First-principles data

When yttrium rhodium germanide (YRh4Ge2) in P4_2/mnm is calculated with DFT (PBEsol), the density of states within about 0.4 eV of the Fermi level is 0.678 states/eV per atom.

We ran r2SCAN meta-GGA on TiPd6In intermetallic in P4/mmm and found that its density of states within about 0.4 eV of the Fermi level is 0.471 states/eV per atom.

We ran r2SCAN meta-GGA on a neutral As interstitial in Ga8AsSb7 in Amm2 (32-atom cell) and found that its largest shift of a host atom is 0.785 Å.

When the (010) surface of CaAuInGa intermetallic in Cmc2_1 (15.8 Å thick film) is calculated with DFT (PBEsol), the surface energy is 0.76 J/m².

When the (110) surface of TiPdSi in Pnma (9.7 Å film) is calculated with HSE06 hybrid DFT (remark: doubtful: it includes the strain energy of another functional's geometry), the surface energy is 2.25 J/m².

We ran DFT (PBEsol) on the (001) surface of V3WCr intermetallic in C2/m (5.8 Å thick film) and found that its density of states within about 0.2 eV of the Fermi level is 1.286 states/eV per atom.

When barium palladium oxide (BaPdO3) in C2/m is calculated with HSE06 hybrid DFT, the lattice constant a is 10.06 Å, the lattice constant b is 5.706 Å, the lattice constant c is 5.297 Å, the density is 6.494 g/cm³, the mean distance to the nearest neighbour is 2.138 Å and the β of the conventional cell is 101.0 °.

When the (11-20) surface of KAcSeTe in R3m (9.3 Å film) is calculated with HSE06 hybrid DFT, the theoretical band gap is 2.81 eV.

We ran r2SCAN meta-GGA on Na2CdSTe in P3m1 and found that its theoretical smallest direct gap is 1.906 eV.

When a neutral Cu-on-In antisite in Pd4Cu3In2 in C2/m (36-atom cell, from the pure elements) is calculated with PET-OMAD-S (machine-learned potential), the defect formation energy is 1.05 eV.

When MgTa2Se2S2 in Pnnm is calculated with DFT-LDA (remark: doubtful: the gap is so narrow that the bands may be inverted), the mean electron mass is 0.66 electron masses.

When the (100) surface of magnesium hafnium oxide (Mg2HfO4) in C2/m (21.1 Å thick film) is calculated with HISS+SOC, the ionization potential is 8.02 eV.

When a neutral As vacancy in Al4P3As in Amm2 (32-atom cell, from the pure elements) is calculated with r2SCAN meta-GGA, the defect formation energy is 4.48 eV.

When a neutral Ni antisite on the Ti site (NiTi) in hafnium titanium nickel silicide (HfTi3Ni4Si4) in P-43m (periodic cell with 24 atoms) is calculated with r2SCAN meta-GGA, the mean outward shift of the defect site's first shell of neighbours is -0.015 Å and the largest shift of a host atom is 0.017 Å.

We ran HSE06 hybrid DFT on Sb on the Bi site (SbBi) in magnesium bismuth oxide (MgBi2O6) in P4_2/mnm (substitution level 1/8) and found that its substitution energy is -2.56 eV.

We ran PBEsol+SOC on the (101) surface of RhCo2Ni2Al5 intermetallic in P4/mmm (5.6 Å thick film) and found that its density of states within about 0.2 eV of the Fermi level is 0.675 states/eV per atom, its largest spin moment on one atom is 1.206 μB and its largest orbital moment on one atom, in size is 0.088 μB.

When a neutral vacant P site (VP) (site 3 of 7) in In7AlP7As in Pm (periodic cell with 32 atoms) is calculated with TASK (remark: doubtful), the net spin moment of the cell is 0.333 μB and the largest spin moment on one atom is 0.054 μB.

When BaInTaO5 in C2/c is calculated with DFT (PBEsol), the mean electron mass is 0.44 electron masses.

When a (001)-oriented HfTiSi2O8 surface in Immm (9.6 Å thick film) is calculated with HISS, the electron affinity is 5.44 eV.

When CaY2ZrAs4 in P2/m is calculated with DFT-LDA, the density of states within about 0.4 eV of the Fermi level is 0.185 states/eV per atom.

We ran HSE06 hybrid DFT on Al on the Zn site (AlZn) (site 4 of 4) in Mg2Zn4SSe5 in P3m1 (x_Al = 25%) (remark: doubtful: the moment doesn't fit the electron count, so bands are partly filled on this k-mesh) and found that its theoretical widest gap near the Fermi level is 1.472 eV, its theoretical gap between filled and empty levels is 0.000 eV, its net spin moment of the cell is 0.778 μB and its largest spin moment on one atom is 0.161 μB.

We ran HSE06 hybrid DFT on a neutral vacant Rh site (VRh) in RhBi4 intermetallic in C2/m (30-atom simulation cell, Rh-rich chemical potentials) (remark: doubtful: it includes the strain energy of another functional's geometry) and found that its defect formation energy is 1.48 eV.

We ran r2SCAN meta-GGA on scandium vanadium iron oxide (Sc4VFe3O12) in P-1 and found that its mean distance from Fe to its 6 nearest neighbours is 2.027 Å.

When Pb on the In site (PbIn) in indium gallium arsenide (InGa2As3) in P1 (substitution level 1/6) is calculated with DFT (PBEsol) (remark: doubtful), the substitution energy is 1.04 eV.